Computed values

RuCl4* + BH2* → RuCl3* + BH2Cl* on Ru(0001) by harmonic transition-state theory on r2SCAN+rVV10//rev-vdW-DF2 (remark: the same calculation in rev-vdW-DF2 missed its lab check on barriers; further bonds break past the saddle) → log10 of the forward rate constant in s⁻¹ (200 °C, per site at unit coverages) 7.9, log10 of the forward rate constant in s⁻¹ (300 °C, per site at unit coverages) 9.0, log10 of the forward rate constant in s⁻¹ (400 °C, per site at unit coverages) 9.6, log10 of the backward rate constant in s⁻¹ (300 °C, per site at unit coverages) 13.0
reaction Si(CH3)(N(CH3)2)* → N(CH3)2* + SiCH3* on Mo(110) by harmonic transition-state theory on optB88-vdW//rev-vdW-DF2 (remark: the same calculation in rev-vdW-DF2 missed its lab check on barriers) → log10 of the forward rate constant in s⁻¹ (200 °C) 10.5, log10 of the forward rate constant in s⁻¹ (300 °C) 10.9, log10 of the forward rate constant in s⁻¹ (400 °C) 11.2, log10 of the backward rate constant in s⁻¹ (300 °C, per site at unit coverages) 5.3
dissociation of adsorbed HCOOH into adsorbed COOH and H on Co(0001) by harmonic transition-state theory on RPBE//rev-vdW-DF2 (remark: the barrier may be far too high, as the path may not begin at the reactant's lowest pose) → log10 of the forward rate constant in s⁻¹ (200 °C) 5.4, log10 of the forward rate constant in s⁻¹ (300 °C) 6.5, log10 of the forward rate constant in s⁻¹ (400 °C) 7.4, log10 of the backward rate constant in s⁻¹ (300 °C, per site at unit coverages) 5.3, log10 of the reaction probability per collision from the gas (300 °C) -9.7
elementary step Mo(C6H6)(NH3)* → Mo(C6H6)(NH2)* + H* on β-Mo2N(001) (Mo/N termination) by harmonic transition-state theory on RPBE//rev-vdW-DF2 (remark: close to its periodic image, so may depend on the cell's size) → log10 of the forward rate constant in s⁻¹ (200 °C) 2.4, log10 of the forward rate constant in s⁻¹ (300 °C) 4.1, log10 of the forward rate constant in s⁻¹ (400 °C) 5.3
the reaction AlH(EtCp)* → AlH* + (EtCp)* on Al/Co-terminated CoAl(110) by harmonic transition-state theory on RPBE//rev-vdW-DF2 (remark: may include the slab's own magnetism; no saddle, and the path may rise further) → log10 of the forward rate constant in s⁻¹ (200 °C) 6.9, log10 of the forward rate constant in s⁻¹ (300 °C) 8.1, log10 of the forward rate constant in s⁻¹ (400 °C) 8.9, log10 of the backward rate constant in s⁻¹ (300 °C, per site at unit coverages) 3.6
*CH2C → *CHC + *H on the Al/Sc-terminated Al3Sc(111) facet by harmonic transition-state theory on RPBE//rev-vdW-DF2 → log10 of the forward rate constant in s⁻¹ (200 °C) 2.6, log10 of the forward rate constant in s⁻¹ (300 °C) 4.4, log10 of the forward rate constant in s⁻¹ (400 °C) 5.7, log10 of the backward rate constant in s⁻¹ (300 °C, per site at unit coverages) 7.8
reaction Hhfac* → hfac* + H* on Ir(111), Hhfac: hexafluoroacetylacetone (enol), hfac: hexafluoroacetylacetonate by harmonic transition-state theory on optB88-vdW//rev-vdW-DF2 (remark: the same calculation in rev-vdW-DF2 missed its lab check on barriers) → log10 of the forward rate constant in s⁻¹ (200 °C) 7.7, log10 of the forward rate constant in s⁻¹ (300 °C) 8.7, log10 of the forward rate constant in s⁻¹ (400 °C) 9.5, log10 of the backward rate constant in s⁻¹ (300 °C, per site at unit coverages) 7.5, log10 of the reaction probability per collision from the gas (300 °C) 0.0
the reaction SiH3Cl* → SiH2Cl* + H* on Si-terminated C49-TiSi2(021) (axes a < c < b) by harmonic transition-state theory on r2SCAN+rVV10//rev-vdW-DF2 (remark: the same calculation in rev-vdW-DF2 missed its lab check on barriers; the saddle has no imaginary mode on a rigid slab) → log10 of the forward rate constant in s⁻¹ (200 °C) 11.3, log10 of the forward rate constant in s⁻¹ (300 °C) 11.5, log10 of the forward rate constant in s⁻¹ (400 °C) 11.6, log10 of the backward rate constant in s⁻¹ (300 °C, per site at unit coverages) 1.6, log10 of the reaction probability per collision from the gas (300 °C) -1.2